Calculated properties

SiHF₂* dissociation to SiF₂* + H* at the (0001) surface of ruthenium by RPBE//rev-vdW-DF2 (remark: not checked against measurements) => energy change of the surface reaction, each species adsorbed on its own -0.05 eV
adsorbate-free W(110), reaction MoF6 → MoF5* + F* (dissociative adsorption), cell cross-section 1.13 nm² parallel to the surface by RPBE//r2SCAN+rVV10 (remark: not checked against measurements; other bonds change too) => E_rxn (product vs. separated reactants) -3.52 eV
the reaction SiCl2F* → SiCl2* + F* on Si-terminated C49-TiSi2(021) (axes a < c < b) by rev-vdW-DF2 (remark: not checked against measurements) => energy change of the surface reaction, each species adsorbed on its own -0.04 eV
the reaction MoO(NH)(OH)Cl* → MoO(OH)Cl* + NH* on Mo/N-terminated β-Mo2N(001) by rev-vdW-DF2 (remark: this method puts whole depositions too far uphill) => energy change of the surface reaction, each species adsorbed on its own 0.28 eV
bare Ir(111), reaction NMe2* → NMe* + CH3* (ligand's decomposition on a metal; following HNMe2 → NMe2* + H), 1.02 nm² cell by RPBE//r2SCAN+rVV10 (remark: not checked against measurements) => energy change of the reaction -0.33 eV, reaction energy to the product, at the best site found -0.57 eV
the reaction MoO2Cl2* + H* → MoO2Cl* + HCl* on Mo(110) by r2SCAN+rVV10//rev-vdW-DF2 (remark: this method puts whole depositions too far uphill) => energy change of the surface reaction, each species adsorbed on its own 2.26 eV
dried amorphous SiO₂ surface exposing strained Si sites (free OH density 1.4 nm⁻²), reaction aniline → NHPh* + H* (by N-H scission, opening one of the surface's Si-O bonds), cell footprint 1.45 nm² by optB88-vdW//r2SCAN+rVV10 (remark: not checked against measurements; one patch of a glass that a learned potential made; the slab has a lower form) => reaction energy with the products still adsorbed, referenced to the separated reactants -2.02 eV
amorphous HfO2 with 6.7 OH per nm², reaction O-H* + Hf(OtBu)4 → O-Hf(OtBu)3* + tBuOH (Hf(OtBu)4 = tetrakis(tert-butoxo)hafnium) at a full inhibitor layer of butylphosphonic acid (bound by BuPO3H2 + OH* → PC4H10O3* + H2O; 3.3 per nm²), less one molecule per cell,, 1.19 nm² cell by r2SCAN+rVV10 (remark: not checked against measurements; a surface atom is drawn up, over an unknown barrier; one patch of a glass that a learned potential made) => reaction energy with the products still adsorbed, referenced to the separated reactants -0.76 eV
formation of 2 iodine adatoms from adsorbed I2 on silicon-terminated tetragonal MoSi₂(112) by RPBE//rev-vdW-DF2 (remark: not checked against measurements) => energy change of the surface reaction, each species adsorbed on its own -1.86 eV
1,3-CHD* → cyclo[CH₂CHCHCHCHCH]* + H* on the Co(0001) surface, chd: 1,3-cyclohexadiene by rev-vdW-DF2 (remark: not checked against measurements) => energy change of the surface reaction, each species adsorbed on its own -0.52 eV
amorphous TiO₂ film surface with an areal OH density of 4.1/nm², reaction C2H3O2* + H2 → AcOH + H* at a full inhibitor layer of acetic acid (bound by AcOH + OH* → C2H3O2* + H2O; 4.1 per nm²), cell footprint 1.46 nm² by rev-vdW-DF2//r2SCAN+rVV10 (remark: r2SCAN+rVV10 missed its lab check on layers' densities and losses; one patch of a glass that a learned potential made) => reaction energy with the products still adsorbed, referenced to the separated reactants 1.11 eV, overall reaction energy, separated reactants to separated products 2.18 eV, energy cost of desorbing the volatile by-product 1.07 eV
hydroxylated monoclinic-phase ZrO₂ (001), bridging OH site density 7.5 per nm², reaction O-H* + Zr(NMe2)4 → O-Zr(NMe2)3* + HNMe2 (first ligand exchange), cell cross-section 1.07 nm² parallel to the surface by HSE06-D3(BJ)//r2SCAN+rVV10 (remark: not checked against measurements; other bonds change too) => reaction energy ΔE, separated reactants → separated products -3.01 eV, reaction energy ΔE, separated reactants → adsorbed products (before desorption) -3.03 eV
the reaction Al(CH3)Br* → AlBr* + CH3* on Al-terminated γ-TiAl(110) by RPBE//rev-vdW-DF2 (remark: this method puts whole depositions too far uphill) => energy change of the surface reaction, each species adsorbed on its own 0.29 eV
surface reaction SiN(CH₃)₂* → N(CH₃)₂* + Si* on the Si-terminated Mo₃Si(110) surface by r2SCAN+rVV10//rev-vdW-DF2 (remark: not checked against measurements) => energy change of the surface reaction, each species adsorbed on its own -0.09 eV
dissociation of adsorbed CO₂ into adsorbed CO and O on O-precovered Rh(111) (6.0 O atoms per nm²), 1.01 nm² of surface per periodic cell by rev-vdW-DF2 (remark: not checked against measurements) => energy change of the surface reaction, each species adsorbed on its own -0.09 eV
H-terminated Si(100)-(2×1), one H per surface dimer atom, reaction BCl3 → BCl2* + Cl*, cell footprint 1.18 nm² by ωB97M-V//r2SCAN+rVV10 (remark: not checked against measurements) => annealed-surface reaction energy, separated reactants to adsorbed products -0.31 eV
CH₃OH* → CH₂OH* + H* on Al/Ir-terminated IrAl(110) by RPBE//rev-vdW-DF2 (remark: not checked against measurements) => energy change of the surface reaction, each species adsorbed on its own -0.08 eV
NH₂/NH-terminated amorphous Si₃N₄ (4.3 NH₂/nm², 4.3 NH/nm²), reaction N-H* + Hf(MeCp)2Me2 → N-Hf(MeCp)2Me* + CH4 (Hf(MeCp)2Me2 = dimethylbis(methylcyclopentadienyl)hafnium) at a full inhibitor layer of acetylacetone (enol) (bound by Hacac + NH2* → C5H7O2* + NH3; 3.4 per nm²), less one molecule per cell,, cell footprint 1.16 nm² by r2SCAN+rVV10 (remark: not checked against measurements; a spectator ligand has slipped on or left its metal; its edge-sharing tetrahedra may be unusually reactive; one patch of a glass that a learned potential made; the slab has a lower form) => reaction energy with the products still adsorbed, referenced to the separated reactants 1.09 eV
reaction Si(CH3)2(N(C(CH3)(NCH3))(CH3))* → Me-amd* + Si(CH3)2* on Ni(111), Me-amd: N,N'-dimethylacetamidinate by optB88-vdW//rev-vdW-DF2 (remark: not checked against measurements) => energy change of the surface reaction, each species adsorbed on its own 0.09 eV
AlN in the amorphous state, reaction Al-N + HBr → Al-Br + H-N of one molecule with one Al-N bond, at one representative 1.9 Å Al–N bond, attacked Al coordinated by 4 N, leaving N by 4 Al at 112°, 116° and 121° to that bond by PBE0-D3(BJ) on r2SCAN+rVV10 geometries (remark: the same calculation in r2SCAN+rVV10 missed its lab check on reaction energies; a learned potential made the glass; other bonds change too; the search is unsure in glasses with a metal; the molecule falls apart with no barrier; the attacked bond doesn't fully break) => reaction energy relative to the gas-phase molecule and the pristine glass (negative = exothermic) 2.91 eV
reaction Al(CH3)2(Cp)* → Al(CH3)2* + (Cp)* on Al-terminated θ-CuAl2(001) by r2SCAN+rVV10//rev-vdW-DF2 (remark: this method puts whole depositions too far uphill) => energy change of the surface reaction, each species adsorbed on its own -0.17 eV
H-precovered Ge₀.₈₇₅Sn₀.₁₂₅(001)-(2×1), reaction site excepted, under −1.9% epitaxial strain to match Ge, reaction Cl* + H* → HCl(g) (recombinative desorption) at neighbouring atoms of two dimers in one row (Ge-Cl and Ge-H), cell cross-section 2.56 nm² parallel to the surface by rev-vdW-DF2//r2SCAN+rVV10 (remark: not checked against measurements; one random arrangement of the alloy) => reaction energy ΔEr to the isolated products 1.72 eV, reaction energy to the adsorbed products, before desorption 1.63 eV, energy needed to release the adsorbed product into the gas phase 0.09 eV
reaction Al(acac)* → Al* + acac* on Al/Ni-terminated NiAl(110), acac: acetylacetonate by rev-vdW-DF2 (remark: this method puts whole depositions too far uphill) => energy change of the surface reaction, each species adsorbed on its own 1.50 eV